Calculations on PbCu16Si7O24 in Pm with B3LYP yield an atomic volume of 14 Å³/atom.
Calculations on SiBAsO₆ in No. 5 with r²SCAN+rVV10 yield a magnetic moment of 0.0 μ_B/atom.
With r²SCAN, we obtain for TlSbO3 in Fd-3m a magnetic moment of 0.0 μ_B/atom.
With r²SCAN, we obtain for Co₇NiSi₁₆ in No. 225 a ΔHf of -0.4 eV per atom.
Calculations on CsGaH₃ in No. 164 with r²SCAN yield an atomic volume of 22 Å³/atom.
With HSE, we obtain for Sr₂MgGeTe in No. 194 a theoretical minimum direct band gap of 1.30 eV and a theoretical band gap including spin-orbit coupling of 0.73 eV.
Calculations on La₂ScZrN₄ in No. 10 with r²SCAN yield a bulk elastic modulus of 174 GPa.
Calculations on Cd2Ta2O7 in Fd-3m with r²SCAN+U, scaled to measurement yield a Mn²⁺ luminescence energy from r2SCAN+U of 2.35 eV.
Calculations on the (100) surface of cubic perovskite SrNbO₃ with r²SCAN yield a work function Φ of 2.5 eV.
With HSE, we obtain for AuPO4 in P4/n a theoretical band gap of 3.3 eV.
Calculations on Cs2BeI4 in P21/m with r²SCAN+rVV10 yield a ΔHf of -1.4 eV per atom.
Calculations on KIrSb in No. 129 with r²SCAN+rVV10 yield a modulus of rigidity (G) of 18 GPa and a modulus of elasticity in tension of 43 GPa.
Calculations on K₆Ir₂O₉ in No. 59 with r²SCAN yield a first-stage gravimetric O₂ release capacity of 2.1 %.
Calculations on the (0001) surface of AlZrTe3Cl in P-3m1 with r²SCAN+D4 yield a surface energy per unit area of 0.1 J/m².
Calculations on the point defect Cuᵢ in Sc₃AlTe₄Se₂ in No. 141 with r²SCAN+rVV10 (remark: in a cell of 40 atoms) yield an effective volume of one added copper atom of 7.2 Å³.
With r²SCAN, we obtain for the (101) surface of Sc₂FeRu₂Al in No. 63 a work function Φ of 3.8 eV.